Calculated properties

With HSE06+D3, we obtain for Nb₂WO₆(SeO₃)₂ (C2) a theoretical smallest direct band-gap energy E_g,dir of 4.83 eV, a density ρ of 5.01 g/cm^3 and a ΔE vs. competing phases of 28 meV atom⁻¹.
With our DFT code (r²SCAN), we obtain for GaP grown at 750 °C with anion share 0.4, incorporating 30% GaAs and 10^16.6 beryllium atoms per cm³ (remark: an upper limit) a log10 of the compensating charge density in cm⁻³ of 12.
With r2SCAN, we obtain for KNaGdNbO₅ (P4/nmm) a density ρ of 4.95 g/cm^3 and a cohesion energy of 5.86 eV atom⁻¹.
With r2SCAN, we obtain for Si: silicon with 2 Sb added and 1 Si removed, in charge state +1, structure 54ffbc an energy difference ΔE with respect to the starting configuration of 0.00 eV.
Calculations on Ir₃B₂ (I4/mmm) with LDA yield a magnetization M of 0.00 Bohr magnetons per atom.
With r2SCAN, we obtain for Rh₆IrPt₄ (C2/m) a density ρ of 16.75 g/cm^3, a ΔE vs. competing phases of 10 meV atom⁻¹, a cohesion energy of 5.71 eV atom⁻¹ and a DOS at E_F of 1.36 per eV per atom.
With PBEsol, we obtain for the type-A CoSi₂/Si interface with Pt first and a doping concentration of 3 × 10²⁰ cm⁻³ a W_sep of 2.76 J/m2.
Calculations on Ag on H on InP(110) with PBEsol yield a log₁₀ of the areal density of midgap states of 13.97 per eV and cm² and a W_sep of 0.713 J/m2.
With VASP (PBE, rigid bands), we obtain for CN|Si4|Br at +2% strain with 20×10¹² electrons per cm² a gate bias of -1.76 V and a capacitive effective thickness of 1.80 nm.
With r²SCAN+rVV10, we obtain for La3SbAs2 (P-3m1) a V/N of 31.1 Å^3/atom.
With r²SCAN+rVV10, we obtain for antiperovskite Ba3SnO (Pm-3m) a magnetization M of 0.00 Bohr magnetons per atom.
With r²SCAN+rVV10, we obtain for the (112) facet of TlMgGaS₄ (I4̄) a semi-local DFT ionization potential (IP) of 7.20 eV and an electron affinity E_ea calculated with a semilocal XC functional of 5.18 eV.